Q: What does DFT-PBEsol give for Co$_{Ni}$ in In$_{5}$CuNi$_{6}$ [P$\bar{6}$m2] (on 1 of 18 sublattice sites)?
A: The average DOS within approximately ±0.4 eV of the Fermi level is 0.644 states/eV per atom.

Q: What does GFN1-xTB (tight binding) give for GeSi$_{3}$C$_{3}$Sn [P3m1]?
A: The average DOS within approximately ±0.4 eV of the Fermi level is 0.060 states/eV per atom.

Q: What does DFT-r2SCAN give for Ta$_{Hf}$ in V$_{2}$Hf$_{3}$Ge$_{3}$ [P6$_{3}$/mcm] (on 1 of 12 sublattice sites)?
A: The average DOS within approximately ±0.4 eV of the Fermi level is 0.568 states/eV per atom.

Q: What does DFT-HSE06 give for neutral V$_{Zn}$ (4-fold site) in Zn$_{3}$AgAu$_{4}$Sr$_{2}$ [P$\bar{4}$m2] (simulation box of 30 atoms)?
A: The average DOS within approximately ±0.4 eV of the Fermi level is 0.324 states/eV per atom.

Q: What does HSE12s give for Hf$_{Ti}$ (14-fold site) in AlRu$_{5}$Ti$_{4}$ [P4/mmm] (doped with 25% hafnium)?
A: The average DOS within approximately ±0.4 eV of the Fermi level is 0.189 states/eV per atom.

Task: estimate the DFT (LDA) result for GaAlPtSrSi [C2].
Answer: average DOS within approximately ±0.4 eV of the Fermi level 0.378 states/eV per atom

Q: What does r²SCAN+SOC give for Cd$_{In}$ (next to 10 In and 2 Y) in In$_{7}$Y [Fm$\bar{3}$m] (on 1 of 28 sublattice sites)?
A: The average DOS within approximately ±0.4 eV of the Fermi level is 0.461 states/eV per atom.

Task: estimate the DFT-r2SCAN result for Fe substituting for Co (next to 4 Al and 4 Co) in Co3Al [Fm-3m] (1 in 24).
Answer: average DOS within approximately ±0.4 eV of the Fermi level 0.758 states/eV per atom, spin polarisation in the vicinity of the Fermi level -58.14 %, net spin magnetisation per cell 39.71 μ_B and largest local magnetic moment (spin contribution) 2.593 μ_B